DFT results

r2SCAN+rVV10 gives polar orthorhombic (Pca21) HfO$_2$ with Te on 3.12% of the cation sites (fully relaxed Hf$_{31}$TeO$_{64}$ supercell, one special quasi-random structure) a Z*(Te), mean of 5.57 e, a Z*(Hf), mean of 5.22 e and a Z*(O), mean of -2.62 e.